At the ωB97M-V/SMD//B3LYP-D4 level, the first transition state in the aqueous oxidation of the Al-N bond of AlCl2(H2O)-NH2 (a cluster model of AlN) by H2O2 (3 further explicit waters, etchant at 1 mol/L, multistep oxidation; at this point: Al-O forms and H transfer) shows a Wiberg bond index of the Al–N bond to the leaving group of 0.38, a q_IAO(central Al) of 1.19 e, an IAO partial charge of the leaving nitrogen atom of -0.81 e and a Wiberg bond index of the forming Al–O bond of 0.23.
At the ωB97M-V/SMD//B3LYP-D4 level, the transition state in the aqueous cleavage of the Al-N bond of Al(OH)2(H2O)-NHAl(OH)2(H2O) (a cluster model of AlN) by water (helped by NH3) (3 further explicit waters, etchant at 1 mol/L, hydrolysis; at this point: Al-N breaks) shows a Wiberg bond index of the Al–N bond to the leaving group of 0.13, a q_IAO(central Al) of 1.49 e and an IAO partial charge of the leaving nitrogen atom of -1.07 e.